First-principles data

TaIr, thin film exposing the (101) face, ~11 Å slab cut parallel to {210} of the cubic parent structure, with Pd occupying the outermost Ir sites; mBEEF; vacuum work function 4.5 eV